Computed values

compound	system	functional	avg. bond length (stretching bonds) [angstrom]
α-cristobalite SiO2(101) with a single-silanol density of 4.9 nm⁻²	band of the Si-O stretch of OH bonded to Hf and Si (mixed with the torsion of OH bonded to Si; 2 modes per cell) at the reacting site before the step Hf-O-H* + Ti(OMe)4 → Hf-O-Ti(OMe)3* + MeOH (earlier: HfCl4 binds at O-H and loses Cl as HCl, then H2O replaces the grafted group's Cl with OH, releasing HCl (three times)), 1.6 nm² per periodic cell	rev-vdW-DF2	1.682